DFT results

formula; space group; functional; theoretical least direct gap [eV]; theoretical band gap with spin-orbit coupling [eV]
Ca3 O9 Tl4; C2/m, No. 12; hybrid DFT (HSE06); 2.16; 1.66